Simulation summary

Calculations on Ba2HfZrS3O3 [Cmmm, No. 65] with DFT (PBE) (remark: doubtful: the cell and its end members may not have kept one structure) yield an energy of mixing from Ba2HfZrO6 and Ba2HfZrS6 in the P4/mmm structure of 172.2 meV/atom.